Calculated properties

crystal	space group	system	theory	result
Ga3Al2As4Sb	R3m, no. 160	+2.4% biaxial strain in the (0001) plane, other dimensions held	SevenNet-l3i5 (machine-learned potential)	strain energy 11.81 meV atom⁻¹; average of the two in-plane principal stresses (tension taken as positive) 2.980 GPa
NaFeSn2O6	C2/c, no. 15	spins ferromagnetic	r2SCAN	highest spin magnetic moment among all atomic sites 4.122 μ_B
WNbSe2Te2	P3m1	-	PBE+D3(BJ)	cell volume per atom 22.7 Å³/atom
Hf3Ti2N5	I4/mmm, no. 139	-	PBEsol	unit cell dimension a 3.113 Å; lattice parameter c 22.02 Å; ρ_calc 10.92 g cm⁻³; average nearest-neighbour interatomic distance 2.171 Å
SnPt2S6	P-31m, no. 162	-2% biaxial strain in the (0001) plane	rev-vdW-DF2	strain energy 9.657 meV atom⁻¹; average of the two in-plane principal stresses (tension taken as positive) -3.747 GPa
PtNi3SiGe3	Pm, no. 6	-	PET-OMat-S (machine-learned potential)	Voigt–Reuss–Hill shear modulus 50.96 GPa; Young's modulus (Voigt–Reuss–Hill average) 136.3 GPa
B3Al4NAs6	R3m, no. 160	-	r2SCAN	computed energy gap 0.30 eV
TaTiO4	P21/c, no. 14	-	MACE-MPA-0 (machine-learned potential)	incompressibility 229 GPa